Simulation summary

the reaction Al(CH3)2Cl* → Al(CH3)Cl* + CH3* on Al/Co-terminated CoAl(110) precovered with 3.3 PF3 per nm², 0.91 nm² cell by harmonic transition-state theory on rev-vdW-DF2 (remark: this method missed its lab check on clean surfaces' barriers; may be too fast, as any rise to the separated fragments isn't counted) → decadic logarithm of the reactive sticking coefficient at 300 °C in the absence of blocking by the layer 0.0